Computed values

- single gas-phase pair of neutral Tl atoms, lowest state found, referenced to the free atoms: scalar-relativistic CCSD(T) (remark: not checked against measurements; lacks spin-orbit coupling, which matters here) interaction energy at a separation of 1.2 Å 178.6 eV, interaction energy at a separation of 1.3 Å 117.5 eV, interaction energy at a separation of 1.4 Å 76.63 eV, interaction energy at a separation of 1.5 Å 49.91 eV, interaction energy at a separation of 1.6 Å 32.45 eV, interaction energy at a separation of 1.8 Å 13.44 eV
- an isolated pair of neutral F and Tc atoms, lowest electronic state found, relative to the separate atoms: scalar-relativistic MP2 (remark: not checked against measurements; less sure, as one determinant describes the pair poorly) interaction energy at a separation of 1.6 Å -2.761 eV
- N–Ag pair (neutral atoms, isolated), lowest state found, referenced to the free atoms: scalar-relativistic r²SCAN (remark: not checked against measurements) interaction energy at a separation of 1 Å 43.71 eV, interaction energy at a separation of 1.1 Å 26.55 eV, interaction energy at a separation of 1.2 Å 15.80 eV, interaction energy at a separation of 1.3 Å 9.016 eV, interaction energy at a separation of 1.4 Å 4.743 eV, interaction energy at a separation of 1.5 Å 2.084 eV
- single gas-phase pair of neutral Pd atoms, lowest state found, referenced to the free atoms: scalar-relativistic PBE0 (remark: not checked against measurements) interaction energy at a separation of 1.4 Å 35.56 eV, interaction energy at a separation of 1.5 Å 22.12 eV, interaction energy at a separation of 1.6 Å 13.56 eV, interaction energy at a separation of 1.8 Å 4.656 eV, interaction energy at a separation of 2 Å 1.177 eV, interaction energy at a separation of 2.2 Å -0.397 eV
- Br–Pd pair (neutral atoms, isolated), lowest state found, referenced to the free atoms: scalar-relativistic PBE0 (remark: not checked against measurements) interaction energy at a separation of 1.3 Å 42.82 eV, interaction energy at a separation of 1.4 Å 26.32 eV, interaction energy at a separation of 1.5 Å 15.72 eV, interaction energy at a separation of 1.6 Å 8.859 eV, interaction energy at a separation of 1.8 Å 1.579 eV, interaction energy at a separation of 2 Å -1.365 eV
- an isolated pair of neutral Cl and K atoms, lowest electronic state found, relative to the separate atoms: scalar-relativistic LDA (remark: not checked against measurements) interaction energy at a separation of 1.6 Å 7.173 eV, interaction energy at a separation of 1.8 Å 0.970 eV, interaction energy at a separation of 2 Å -2.333 eV, interaction energy at a separation of 2.2 Å -3.930 eV
- Ge–W pair (neutral atoms, isolated), lowest state found, referenced to the free atoms: scalar-relativistic LDA (remark: not checked against measurements; lacks spin-orbit coupling, which matters here) interaction energy at a separation of 1.6 Å 8.076 eV, interaction energy at a separation of 1.8 Å 0.361 eV, interaction energy at a separation of 2 Å -2.800 eV, interaction energy at a separation of 2.2 Å -3.757 eV
- an isolated pair of neutral Mo and Pt atoms, lowest electronic state found, relative to the separate atoms: scalar-relativistic MP2 (remark: not checked against measurements) interaction energy at a separation of 0.9 Å 403.6 eV, interaction energy at a separation of 1 Å 242.7 eV
- an isolated pair of neutral Zr and Cs atoms, lowest electronic state found, relative to the separate atoms: scalar-relativistic CCSD(T) (remark: not checked against measurements) interaction energy at a separation of 1.4 Å 65.28 eV, interaction energy at a separation of 1.5 Å 45.33 eV, interaction energy at a separation of 1.6 Å 31.66 eV, interaction energy at a separation of 1.8 Å 15.19 eV, interaction energy at a separation of 2 Å 7.067 eV, interaction energy at a separation of 2.8 Å 0.014 eV
- an isolated pair of neutral I and Ir atoms, lowest electronic state found, relative to the separate atoms: scalar-relativistic PBE0 (remark: not checked against measurements) interaction energy at a separation of 0.4 Å 8700.8 eV, interaction energy at a separation of 0.45 Å 6050.1 eV, interaction energy at a separation of 0.5 Å 4358.2 eV, interaction energy at a separation of 0.6 Å 2428.6 eV, interaction energy at a separation of 0.7 Å 1401.3 eV, interaction energy at a separation of 0.8 Å 831.6 eV
- Y–In pair (neutral atoms, isolated), lowest state found, referenced to the free atoms: scalar-relativistic CCSD(T) (remark: not checked against measurements) interaction energy at a separation of 0.9 Å 353.1 eV, interaction energy at a separation of 1 Å 224.9 eV, interaction energy at a separation of 1.1 Å 148.4 eV, interaction energy at a separation of 1.2 Å 100.4 eV, interaction energy at a separation of 1.3 Å 68.93 eV, interaction energy at a separation of 1.4 Å 47.58 eV
- Ti–Sn pair (neutral atoms, isolated), lowest state found, referenced to the free atoms: scalar-relativistic CCSD(T) (remark: not checked against measurements; less sure, as one determinant describes the pair poorly) interaction energy at a separation of 2.2 Å 0.099 eV